First-principles data

Formula; Space group; Functional; Strongest infrared line [cm-1]; Strongest infrared line's intensity [km/mol]; Total infrared intensity [km/mol]; Highest polar longitudinal frequency [cm-1]
F₅GaMg; No. 20; r²SCAN; 407; 274; 1824; 664
C3HO6Tb; Pnma; r2SCAN+rVV10 and r2SCAN; 1650; 2041; 6730; 3145
FeIrO₆Sr; No. 149; r2SCAN+U and PBEsol+U; 431; 5304; 10062; 653
Sr2MgZrS5; Cmc21; r²SCAN; 221; 1131; 4946; 433
Cr₂O₈RbSc; No. 164; r²SCAN; 866; 6905; 12126; 1045
CoF₆Rb₂; No. 225; r2SCAN+U and HSE06; 634; 939; 1192; 672
Cu₂O₄ScY; No. 164; r²SCAN; 348; 2109; 5337; 733
KNaSnF6; Pna21; r²SCAN; 556; 231; 1468; 603
O₄SeSiY₂; No. 57; r²SCAN; 944; 956; 6389; 999
Al₂MnO₄ spinel; -; PBEsol+U; 452; 3248; 5034; 788
SrAl2Te4; I422; r2SCAN+rVV10 and r2SCAN; 289; 929; 1962; 333
β-Bi₂O₃; -; r²SCAN; 271; 730; 5345; 646
Mg₅SSe₄; No. 71; r²SCAN; 205; 1034; 4861; 348
I₆K₂Tc; No. 14; r2SCAN+rVV10 and HSE06; 189; 189; 864; 205
BaP4Te2; Pnma; r2SCAN+rVV10 and r2SCAN; 75; 105; 602; 486
MgAl2Se2S2; R-3m; r2SCAN+rVV10 and r2SCAN; 299; 1541; 2741; 581